First-principles data

| compound | symmetry | method | result |
|---|---|---|---|
| Cu3Au-type Ir₃Ti | - | PBEsol+DMFT | maximum PM-phase persistent d-shell moment 0.057 μ_B; instantaneous d-shell moment (maximum over sites) 1.565 μ_B; quasiparticle mass enhancement 1.015 |
| C₃Nb₂Ta | No. 190 | PET-OMAD-S (machine-learned potential) | Debye temperature from elastic constants 518.7 K |